K3TaSeS3 (R3m, no. 160) / r2SCAN+rVV10 / piezoelectric d coefficient for hydrostatic loading: 0.3 pC/N / algebraically smallest principal piezoelectric strain constant under a polar-axis field: -8.0 pC/N / max. thickness-shear k²: 39.2 %
ScAl2N3 (Cmc2_1, no. 36) / r2SCAN / piezoelectric d coefficient for hydrostatic loading: 5.6 pC/N / algebraically smallest principal piezoelectric strain constant under a polar-axis field: -7.5 pC/N / highest piezoelectric charge constant in shear: 21.5 pC/N / max. thickness-shear k²: 21.8 % / clamped-film sensing figure of merit: 15.3 GV/m
SiC (P6cc, no. 184) / r2SCAN / piezoelectric d coefficient for hydrostatic loading: 0.0 pC/N / algebraically smallest principal piezoelectric strain constant under a polar-axis field: -0.5 pC/N / highest piezoelectric charge constant in shear: 1.1 pC/N / max. thickness-shear k²: 0.3 %
Hf3GeO8 (P-43m, no. 215) / r2SCAN / piezoelectric d coefficient for hydrostatic loading: 0.0 pC/N / highest piezoelectric charge constant in shear: 9.5 pC/N / max. thickness-shear k²: 4.3 %
ScGaAlN3 (Cc, no. 9) / r2SCAN / piezoelectric d coefficient for hydrostatic loading: 3.6 pC/N / highest piezoelectric charge constant in shear: 16.2 pC/N / max. thickness-shear k²: 15.0 %
Al7BN8 (P3m1, no. 156) / r2SCAN / piezoelectric d coefficient for hydrostatic loading: 1.1 pC/N / algebraically smallest principal piezoelectric strain constant under a polar-axis field: -1.9 pC/N / highest piezoelectric charge constant in shear: 5.9 pC/N / max. thickness-shear k²: 6.1 % / clamped-film sensing figure of merit: 10.8 GV/m
rhombohedral BaTiO3 (R3m, no. 160) / r2SCAN / piezoelectric d coefficient for hydrostatic loading: 23.5 pC/N / algebraically smallest principal piezoelectric strain constant under a polar-axis field: 5.3 pC/N / highest piezoelectric charge constant in shear: 330.0 pC/N / max. thickness-shear k²: 78.5 %
BaZnSnS4 (Ama2, no. 40) / r2SCAN+rVV10 / piezoelectric d coefficient for hydrostatic loading: 0.9 pC/N / algebraically smallest principal piezoelectric strain constant under a polar-axis field: -1.8 pC/N / highest piezoelectric charge constant in shear: 5.1 pC/N / max. thickness-shear k²: 0.8 %
Li2HfWN4 (Pc, no. 7) / r2SCAN / piezoelectric d coefficient for hydrostatic loading: 9.7 pC/N / highest piezoelectric charge constant in shear: 28.7 pC/N / max. thickness-shear k²: 18.4 %
Sc2TiO5 (Cmc2_1, no. 36) / r2SCAN / piezoelectric d coefficient for hydrostatic loading: 0.2 pC/N / algebraically smallest principal piezoelectric strain constant under a polar-axis field: -0.1 pC/N / highest piezoelectric charge constant in shear: 2.3 pC/N / max. thickness-shear k²: 0.4 %